Calculated properties

Calculations on gamma-silver tungstate with r²SCAN yield a magnetic moment per atom of 0.00 μB/atom.